formula & case & functional & remark & result \\
\hline
Si_Ga + H near the interface of amorphous Al$_2$O$_3$ on amorphous InGaZnO$_4$ & in the amorphous InGaZnO$_4$, 2.1 Å away from interface 1 & HSE06 & one site in one model; not checked against measurements & hydrogen binding energy (positive when bound, relative to the free atom) for E$_F$ at the top of the valence band of amorphous InGaZnO$_4$ 6.03 eV; energy gain on capture of a free H atom (positive if bound), Fermi level at the centre of the a-InGaZnO$_4$ gap 4.72 eV; E$_b$(H) at E$_F$ = E$_C$ of a-InGaZnO$_4$ (vs. free H atom, E$_b$ > 0 means bound) 3.41 eV \\
complex of added hydrogen and a trivalent silicon center (back-bonded to three C) near the interface in SiO$_2$-covered 4H-SiC(1-100) & 0.4 Å deep in the 4H-SiC, measured from interface 2 & HISS & one site in one model; a nearby site is lower; a lower state of another sort isn't counted; a lower structure may be missing; the same calculation in HSE06 missed its lab check & energy gain on capture of a free H atom (positive if bound) without change of the charge state 0 3.86 eV \\
oxygen vacancy with incorporated hydrogen near the interface between amorphous SiO$_2$ and the amorphous InGaZnO$_4$ beneath it & in the amorphous InGaZnO$_4$, 6.4 Å away from interface 1 & HISS & one site in one model; the passivant doesn't stay bonded at the defect; includes a wider rearrangement of the stack; an unsure charge correction; not checked against measurements & E$_b$(H) at E$_F$ = E$_C$ of a-InGaZnO$_4$ (vs. free H atom, E$_b$ > 0 means bound) 2.78 eV \\
an O vacancy with added H near the interface of amorphous Al2O3 on amorphous In3GaZn2O8 & 0.4 Å into the amorphous Al2O3 from interface 1 & HSE06 & one site in one model; not checked against measurements & energy gain on capture of a free H atom (positive if bound) without change of the charge state +1 3.75 eV \\
Sn_In + H near the interface of amorphous HfO$_2$ on amorphous In$_2$O$_3$ & in the amorphous In$_2$O$_3$, 3.0 Å away from interface 1 & HISS & one site in one model; not checked against measurements & E$_b$(H) at E$_F$ = E$_C$ of a-In$_2$O$_3$ (vs. free H atom, E$_b$ > 0 means bound) 3.29 eV \\
a regular Si-Si bond with added H near the interface of SiO2 on Si(001) (model 3) & 1.6 Å into the Si from interface 1 & r2SCAN & one site in one model; the passivant doesn't stay bonded at the defect; the defect moves or rebonds away from this site; not checked against measurements & energy gain on capture of a free H atom (positive if bound) without change of the charge state 0 1.88 eV; energy gained on binding a free hydrogen atom when the Fermi level lies at silicon mid-gap 1.88 eV; binding energy relative to an isolated H atom with the Fermi level at the Si conduction band minimum (positive = bound) 1.88 eV \\
Sn_Zn + H near the interface of amorphous Al$_2$O$_3$ on amorphous InGaZn$_4$O$_7$ & in the amorphous InGaZn$_4$O$_7$, 2.3 Å away from interface 1 & HSE06 & one site in one model; not checked against measurements & energy gain on capture of a free H atom (positive if bound) without change of the charge state +2 1.65 eV; hydrogen binding energy (positive when bound, relative to the free atom) for E$_F$ at the top of the valence band of amorphous InGaZn$_4$O$_7$ 4.69 eV; energy gain on capture of a free H atom (positive if bound), Fermi level at the centre of the a-InGaZn$_4$O$_7$ gap 3.45 eV; E$_b$(H) at E$_F$ = E$_C$ of a-InGaZn$_4$O$_7$ (vs. free H atom, E$_b$ > 0 means bound) 2.22 eV \\